- Ag2PtMg6 in P-3m1, (10-11) facet, 11.0 Å thick: SevenNet-l3i5 (machine-learned potential) surface energy per unit area 0.57 J m-2
- In5Se in Cm, (010) facet, 5.8 Å thick: MACE-MPA-0 (machine-learned potential) surface energy per unit area 0.29 J m-2
- Ag2SiTe3 in Cc, (010) facet, 13.3 Å thick: r2SCAN+D3(BJ)-ATM surface energy per unit area 0.37 J m-2
- VScSb in Pnma, (001) facet, 12.6 Å thick: MACE-MPA-0 (machine-learned potential) surface energy per unit area 1.40 J m-2
- CdSe (cadmium selenide) in P4_2/mnm, (110) facet, 7.9 Å thick: HSE06 surface energy per unit area 0.28 J m-2
- Y8C4Bi in C2/m, (110) facet, 6.9 Å thick: HSE06 (remark: doubtful: it includes the strain energy of another functional's geometry) surface energy per unit area 1.16 J m-2
- Ni2TiNa2S4 in C2/m, (010) facet, 5.2 Å thick: HSE06 (remark: doubtful: it includes the strain energy of another functional's geometry) surface energy per unit area 0.40 J m-2
- CdCa2AsSb in Cmc2_1, (100) facet, 6.6 Å thick: r2SCAN surface energy per unit area 0.84 J m-2